Simulation summary

Formula & Symmetry & Case & Functional & Remark & E$_{surf}$ [J/m²] \\
\hline
Ti2Mo5 & R-3m & (0001) surface, 19.1 Å film & r2SCAN & - & 3.37 \\
CdCsAs(1 0 0) surface & P4/nmm, no. 129 & d$_{slab}$ = 13.8 Å & PET-OMAD-S (machine-learned potential) & - & 0.38 \\
AlYMg(10$\bar{1}$0) surface & P$\bar{6}$2m, no. 189 & d$_{slab}$ = 19.0 Å & HSE12s & doubtful: it includes the strain energy of another functional's geometry & 1.44 \\
Au$_{4}$Pd$_{3}$Sc$_{2}$(1 0 0) surface & C2/m, no. 12 & d$_{slab}$ = 8.6 Å & PET-OMAD-S (machine-learned potential) & - & 1.70 \\
Hf2Zr3C2N3 & I4/mmm & (110) surface, 4.6 Å film & HSE06 & doubtful: it includes the strain energy of another functional's geometry & 1.79 \\
NiRh$_{2}$Cs$_{2}$S$_{4}$(1 1 0) surface & Fmmm, no. 69 & d$_{slab}$ = 10.1 Å & LDA & doubtful: it includes the strain energy of another functional's geometry & 0.98 \\
Mo$_{2}$Sc$_{2}$C$_{3}$(0 0 1) surface & C2/m, no. 12 & d$_{slab}$ = 5.2 Å & LDA & doubtful: it includes the strain energy of another functional's geometry & 2.48 \\
AlIn$_{4}$P$_{4}$Sb(1 0 0) surface & I$\bar{4}$m2, no. 119 & d$_{slab}$ = 4.2 Å & HSE06 & doubtful: it includes the strain energy of another functional's geometry & 0.51 \\